Q: What does B1WC give for LaLuO3 (Imma)?
A: The computed lowest direct band-gap energy E_dir is 5.067 eV.
In the lab, LaLuO3 (perovskite, Pnma) shows an optical gap of 5.6 eV.